compound & space group & system & theory & remark & result & measured \\
\hline
BaMg2Sb2 & P-3m1 & - & an independent-particle absorption spectrum (r2SCAN+rVV10, shifted to G0W0's gap) & - & Δn(ω→0) in the IPA 0.043; polarization anisotropy of the absorption onset 0.04 eV; long-wavelength refractive index (IPA) 2.86; independent-particle electronic dielectric constant 8.19; theoretical offset of the absorption edge above Eg 0.79 eV & - \\
MgZnS2 & Pna21 & temperature: 900, bands: hse06, carriers: holes, doping: 19 & strained cells' stresses (r2SCAN+rVV10) & - & longitudinal elastic stiffness given to AMSET 104 GPa & - \\
Ni9Tc7 & I4/mmm & - & DFT (r2SCAN) & - & theoretical Eg 0.0 eV & - \\
Nb8LiO10 (001) & I4_1/amd & - & DFT (r2SCAN) & - & workfunction 3.4 eV & - \\
In3CuZr5 & P6_3/mcm & - & DFT (PBEsol) & - & G-modulus 47 GPa; Young's modulus E 124 GPa & - \\
TiSc2O5 & Cmc2_1 & - & r2SCAN+U+rVV10 & - & ρ 3.64 g cm⁻³; decomposition energy (negative if stable) 7 meV/atom & - \\
Y6CN2 & C2/m & - & r2SCAN+rVV10 & - & net magnetic moment μ 0.0 μ_B/atom & - \\
Ga5As3Se3 & Pmm2 & - & r2SCAN+rVV10 & - & lattice thermal conductivity along the a axis at 300 K from the Boltzmann transport equation with r2SCAN 14.80 W/m-K; lattice thermal conductivity along the b axis at 300 K (BTE, r2SCAN) 6.37 W/m-K; κL along c at 300 K (r2SCAN-BTE) 8.81 W/m-K; MFP below which phonons contribute 50% of κ_lat at 300 K (r²SCAN, BTE) 92.9 nm; isotopically pure average lattice thermal conductivity at 300 K (r2SCAN, BTE) 10.32 W/m-K; r2SCAN BTE 4ph share of heat-carrying phonon scattering at T = 300 K 13.5 % & - \\
D03 SnNi3 & - & - & DFT (r2SCAN) & - & net magnetic moment μ 0.0 μ_B/atom & - \\
Bi2Mg2La (0001) & P-3m1 & - & DFT (PBEsol) & - & workfunction 3.2 eV & - \\
calcite-type LuBO3 & - & temperature: 300, carriers: electrons, doping: 19 & DFT (r2SCAN) & - & longitudinal elastic stiffness given to AMSET 250 GPa & - \\
ScDySb & P4/nmm & - & DFT (r2SCAN) & 4f moments left out; the magnetic order is undecided & site magnetic moment (max.) 0.29 μ_B; volume magnetization μ0M 0.05 T; Fermi-level spin polarization magnitude 24 %; energy change from FM to the most stable non-FM ordering 1 meV per magnetic atom & - \\
NaSb & P2_1/c & - & DFT (r2SCAN) & - & net magnetic moment μ 0.0 μ_B/atom & - \\
RbK2Ag3As2 & R-3m & - & hybrid DFT (HSE06) & - & theoretical Eg 1.6 eV & - \\
HfS3 & P2_1/m & - & rev-vdW-DF2 & - & ρ 5.60 g cm⁻³; decomposition energy (negative if stable) -56 meV/atom & density = 5.7 g/cm³ \\
Tl4Ti8CN3 & P-3m1 & - & Meep, on r2SCAN & - & dense-line contrast of the mask 93.6 %; reticle-induced offset in best focus between two pitches 8.7 nm & - \\
CuAg2SbTe4 & I-42m & - & r2SCAN+rVV10 & - & ρ 6.16 g cm⁻³; decomposition energy (negative if stable) 78 meV/atom; E_coh 2.92 eV atom⁻¹; D(EF) 0.32 per eV per atom & - \\
Pb2Sc4C & I4/mmm & - & DFT (r2SCAN) & - & V/N 22 Å^3/atom & - \\
ordered Bi2Te2.5S0.5 & Cm & - & r2SCAN+rVV10 & - & ρ 7.44 g cm⁻³; decomposition energy (negative if stable) 28 meV/atom; E_coh 2.85 eV atom⁻¹ & - \\
Sc4GeSe3 & Pm-3m & - & DFT (r2SCAN) & - & width of the energy window where the principal components of Re ε differ in sign 0.00 eV; CIELAB chroma C*ab 3; CIELAB L* 65.9; redness (a*) 0.00; CIE 1976 colour parameter b* 3; lowest plasma energy Ep over electric-field directions 4.22 eV & - \\
K2MgC2O6 & R-3m & - & hybrid DFT (HSE06) & - & theoretical lowest direct bandgap 6.09 eV & - \\
CrAlMgS4 & Pnma & - & DFT (r2SCAN) & - & V/N 19 Å^3/atom & - \\
Bi2P2S3 & R-3m & - & optB86b-vdW & - & net magnetic moment μ 0.0 μ_B/atom & - \\
TlBSe3 & Cc & - & an optimally tuned hybrid (PBE-based, with a spin-orbit correction) & - & theoretical difference between the minimum direct gap and the fundamental gap with the optimally tuned hybrid functional 0.53 eV & - \\
ordered InAs0.25P0.75 & Amm2 & - & G₀W₀@r2SCAN & - & p-type Fermi surface complexity factor Nv*K* from G0W0 1.3; minimum directional hole effective mass (G₀W₀) 0.33 m0; G₀W₀ quasiparticle hole mass in the direction of largest mass 0.69 m0; assured Fermi surface complexity factor for holes from G0W0 1.3; assured hole DOS mass mdh from single-shot GW 0.56 m0 & - \\
V3K3O8 & P-3m1 & - & harmonic phonons (r2SCAN+U, with PBEsol+U's Born charges) & - & r2SCAN+U frequency of the lowest zone-center optical mode (imaginary reported as negative) 61 1/cm; r2SCAN+U maximum zone-center phonon frequency without the nonanalytic correction 967 1/cm; r2SCAN+U frequency of the lowest cell-doubling zone-boundary phonon (imaginary modes listed as negative) -19 1/cm; largest imaginary phonon frequency (r2SCAN+U, reported as negative, 0 if none) -19 1/cm; highest lattice vibrational frequency from r2SCAN with a Hubbard U correction 1005 1/cm & - \\
MgSrCl4 & I4_1/a & - & r2SCAN+rVV10 & - & theoretical Eg 6.0 eV & - \\
SnCoF6 & R-3 & - & r2SCAN with the gap of HSE06, with independent particles & - & thin-film extinction coefficient (k) at λ = 365 nm 0.00; film RI at 365 nm 1.51 & - \\
Sn2Mg3O7 & Cmc2_1 & - & r2SCANh & - & net magnetic moment μ 0.0 μ_B/atom & - \\
Ti7Al2O15 & C2/m & - & DFT (r2SCAN) & the magnetic order is undecided & net magnetic moment μ 0.1 μ_B/atom & - \\
LaGeSbO6 & P312 & - & DFT (r2SCAN) & - & V/N 13 Å^3/atom & - \\
Cd2O3H2 & P-3m1 & - & r2SCAN+D4 & - & enthalpy of formation -1.2 eV atom⁻¹ & - \\